Computed values

r2SCAN50 gives O-site F (site 4 of 5) in Li2UMo2O10 in No. 2 (5% F doping) a calculated HOMO-LUMO energy gap ΔEHL of 4.628 eV, a total spin moment per cell of 1 μ_B and a maximum local spin moment of 0.426 μ_B. DFT (PBEsol) gives Zr6InSb in Pm-3 a volume of 21.6 Å³/atom. DFT-LDA gives InGa2P2As in No. 156 a calculated width of the largest electronic gap close to EF of 0.449 eV and a calculated HOMO-LUMO energy gap ΔEHL of 0.449 eV. DD-RSH-CAM predicts that a neutral Cu antisite on the P site in K2CuP in No. 63 (32-atom host supercell) has a calculated width of the largest electronic gap close to EF of 0.897 eV and a calculated HOMO-LUMO energy gap ΔEHL of 0.514 eV. HSE06 hybrid DFT gives the BeZn3Se4(11-20) surface in No. 160 (3.9 Å thick layer) an average nearest-neighbour interatomic distance of 2.291 Å, a slab thickness between the outermost nuclei of 2.469 Å and a shortest interatomic distance of 2.133 Å. r2SCAN meta-GGA predicts that a neutral Ge vacancy in Ca3RhGa3Ge2 in P-62m (27-atom cell) has a mean density of states in a window of roughly ±0.4 eV centred on EF of 0.443 states/eV per atom. HSE06+D3(BJ) gives a 2D form of HfZrSe2Te2 in No. 6 (1L) a calculated band gap of 0.37 eV. HSE06 hybrid DFT predicts that the Y3CuAl3Ge2(10-10) surface in No. 189 (6.0 Å thick layer) (remark: doubtful) has a vacuum work function of 3.14 eV. r2SCAN meta-GGA predicts that vanadium-site Ti (site 2 of 2) in V4AuC2S in No. 187 (site fraction 1/16) has a ΔE_sub of -0.88 eV. AM05 predicts that MgHg2Zn2Te5 in No. 160 has an electron effective mass of 0.04 m₀. HISS predicts that the NbPtSi(010) surface in No. 62 (9.5 Å thick layer) (remark: doubtful: it includes the strain energy of another functional's geometry) has a surface energy σ of 2.65 J/m^2. HLE17 gives Ti4IrCo in P4/mmm a mean density of states in a window of roughly ±0.4 eV centred on EF of 0.802 states/eV per atom, a DOS spin polarization near EF of 8.11 % and a maximum local spin moment of 1.287 μ_B.